ωB97X-D3(BJ) run on gaseous IrMeF3, name: trifluoro(methyl)iridium (remark: a ground state's spin is unsure) finished: largest F-Ir-F angle = 172 degrees